{"compound": "gaseous ScF3", "method": "PBE0-D3(BJ)", "Sc-F distance (centre to ligand) [Å]": 1.838, "intrinsic atomic orbital charge on the central Sc [e]": 1.68, "Bader charge on the central Sc [e]": 2.20}